| Compound | Space group | System | Theory | Remark | Result |
|---|---|---|---|---|---|
| SiHCH<sub>3</sub> adsorbed on tetragonal MoSi<sub>2</sub>(110) with mixed Mo/Si termination | - | - | r²SCAN+rVV10//rev-vdW-DF2 | the same calculation in rev-vdW-DF2 missed its lab check | formation energy (against CH4(g), SiH4(g) and H2(g)) -0.98 eV |
| monoclinic hafnium oxide | P2<sub>1</sub>/c | tungsten–sulfur complex (W<sub>Hf</sub>–S<sub>O</sub>), charge -1, spin 3/2, on the O site with 3 Hf at a mean 2.08 Å, about C1 symmetry, nucleus: O with 3 Hf at 2.04 to 2.11 Å, 3.0 Å from the atom with the most spin | HSE06 | - | isotropic ¹⁷O hyperfine coupling a -6.94 MHz; axial ¹⁷O hyperfine coupling b (A∥ = a + 2b) -1.29 MHz; quadrupole coupling eQVzz/h of ¹⁷O 2.60 MHz; field-gradient asymmetry η 0.08; net spin on the atom (in its Voronoi cell) 0.040 electrons; net s spin on the atom (in its PAW sphere) 0.002 electrons |